When a surface Cu atom (bonded to 9 Cu, and to C of the adsorbate; 0.1 Å above the adsorbate-free surface's top heavy atom) beside intact adsorbed CF3 on adsorbate-free Cu (111) facet (adsorption density 1.14 nm⁻²) is calculated with PBEsol ΔSCF on r²SCAN+rVV10 geometries (remark: its lab check passed, but had no case like this), the core-level Cu 2p3/2 binding energy (from the Fermi level, calibrated to one measured line) is 932.98 eV and the core-level Cu 2p3/2 binding-energy shift (relative to the substrate's own line) is 0.17 eV.